First-principles data

Calculations on a freestanding anatase (I41/amd) TiO₂ (101) slab with 6 cation layers (2×1 cell, bare, 1 Ba_Ti + 1 V_O per 39 Å² cell, dopants in the second cation layer) with one-shot HSE06 on r2SCAN+rVV10 orbitals and geometries (remark: not checked against measurements) yield a solution energy (taking up rock-salt BaO and giving off rutile TiO2) of 0.238 eV per Ba.